Simulation summary

| Formula | Space group | System | experiment | Functional | Result |
|---|---|---|---|---|---|
| CdIn2S2Se2 | C2, No. 5 | point defect Pb_In (site 1 of 2), substitution level 1/10 | - | GGA-PBEsol | substitution energy E_sub 1.42 eV |
| RuNi7 | Fm-3m, No. 225 | point defect Co_Ru, substitution level 1/4 | - | r²SCAN | average DOS within approximately ±0.4 eV of the Fermi level 1.077 states/eV per atom; spin polarization near the Fermi level -67.05 %; net spin magnetization integrated over the cell 28.33 μ_B; largest local spin magnetic moment μ_spin 1.998 μ_B |
| CsCuF3 | P4/mbm | (101) surface, 10.0 Å film | - | r2SCAN+D3(BJ) | magnetic moment 0.20 μ_B/atom |
| CsK2At3 (10-10) | P-3m1, No. 164 | film thickness 9.0 Å | - | r²SCAN | electron affinity (EA) 1.81 eV |
| BaBi2O6 (010) | Fddd, No. 70 | film thickness 8.1 Å | - | HSE | E_vac − E_VBM 7.50 eV |
| Fe5Co6Al (001) | Immm, No. 71 | film thickness 6.0 Å | - | GGA-PBEsol | electron work function 5.00 eV |
| FePtPdNi (11-20) | R3m, No. 160 | film thickness 4.0 Å | - | HSE | average DOS within approximately ±0.2 eV of the Fermi level 0.324 states/eV per atom; spin polarization near the Fermi level -23.76 %; largest local spin magnetic moment μ_spin 3.442 μ_B |
| γ-GaSe | R3m, No. 160 | - | a = 3.755, c = 23.92 Å (γ) | r2SCAN+D3(BJ) | lattice parameter a 3.754 Å; c-axis lattice parameter 24.06 Å |